DFT results

formula; space group; system; functional; remark; result
gas-phase dissociative electron attachment e⁻ + PhSH → C6H5S⁻ (SMILES [S]c1ccccc1) + H; -; parent molecule: benzenethiol; CCSD(T)//ωB97X-D3(BJ); not checked against measurements; thermochemical threshold at 0 K 1.06 eV
HfSiO4; I4_1/amd, no. 141; Ge_Hf, global-minimum configuration found for each charge state; HSE; "the supercell may bias an open shell's anisotropy; not checked against measurements"; "minimum principal component of the elastic dipole tensor, charge state +1, Fermi level at the valence band maximum (positive for expansion) -16.3 eV; middle eigenvalue of the elastic dipole tensor, charge state +1, EF at the valence band maximum (positive for lattice expansion) -12.1 eV; highest principal component of the elastic dipole tensor, P_max (charge state +1, Fermi level at the valence band maximum, positive for expansion of the host) 2.1 eV"
α-cristobalite SiO2(101) with 4.9 single silanols per nm²; -; "O atom (in C5H14InO; bonded to H, C and In; accepting an H bond from O, donating an H bond to O) of reacted InMe2(OiPr) (turned into C5H14InO (with H from the slab, on O)), coverage 0.61 per nm²"; r2SCAN ΔSCF on r2SCAN+rVV10 geometries; "not checked against measurements; other products may be lower"; "core-level O 1s binding-energy shift (relative to O bonded to C and In in gaseous InMe2(OiPr)) 3.15 eV; initial-state part of the O 1s shift (relative to O bonded to C and In in gaseous InMe2(OiPr)) 3.15 eV; final-state (screening) part of the O 1s shift (relative to O bonded to C and In in gaseous InMe2(OiPr)) 0.00 eV"
adsorbate-free Ru(0001); -; Si atom (bonded to 3 Ru of the surface) of the adsorbed product of the step SiH2Cl* → SiH2* + Cl* (earlier: SiH2Cl2 dissociates at its bond to Cl), adsorption density 0.99 nm⁻²; r2SCAN on r2SCAN+rVV10 geometries; "two H had left the Si atom beforehand, which the equation doesn't show; the product may have lower forms"; "ground-state partial charge on Si from Bader analysis 0.56 e; Bader charge of Si with the core hole (hole charge included) -0.15 e; ΔN_Bader of the adsorbate (core-hole state minus ground state, overestimates charge transfer) 1.70"
bare TiN(100); -; "WF6 adsorbed on a full inhibitor layer of butanethiol (bound by BuSH → C4H9S* + ½ H2; 5.6 per nm²), less one molecule per cell,, 1.78 nm² cell"; transition-state theory on rev-vdW-DF2//r2SCAN+rVV10; "not checked against measurements; it binds more strongly between the inhibitors; the reference layer relaxed to a lower form; with estimated vibrations"; "Arrhenius Ea for molecular desorption at 400 °C 0.33 eV; log10 of the rate constant for non-dissociative desorption in s⁻¹ at 250 °C 12.3; log10 of the rate constant for non-dissociative desorption in s⁻¹ at 400 °C 13.0"
HBr adsorbed on bare monoclinic ZrO2(-111); -; coverage 0.75 per nm², intact; RPBE-D3//r2SCAN+rVV10; "not checked against measurements; at best metastable, as a reacted form is lower in r2SCAN+rVV10"; adsorption energy E_ads (negative = exothermic) -0.33 eV
amorphous phase of In-Ga-Zn-O with 1:2:1 cation stoichiometry; -; "O atom (neighbours Ga at 1.88 Å (which has 4 O), Ga at 1.94 Å (4 O), In at 2.16 Å (5 O), Zn at 2.29 Å (4 O); 2.33 Å from the defect) at an O vacancy (charge +2; the missing O was bonded to 2 Ga and 1 Zn; nearest metals Zn at 2.2 Å, Ga at 2.3 Å, Ga at 2.3 Å, Ga at 3.0 Å and Ga at 3.2 Å)"; LAK ΔSCF on r2SCAN geometries; "not checked against measurements; a learned potential made the glass; without the cell's charged background, about 0.2 eV higher per unit of positive charge"; O 1s binding energy relative to the average for oxygen in the defect-free film 0.95 eV
GaN; -; Va_Ga, global-minimum configuration found for each charge state; r²SCAN; "the spin is unsure; not checked against measurements"; "(0/-1) level relative to the valence band maximum 1.01 eV; pressure coefficient of ε(0/-1) − EV -2 meV/GPa; pressure coefficient of the (0/-1) transition level relative to the conduction band, as depth below the CBM 38 meV/GPa"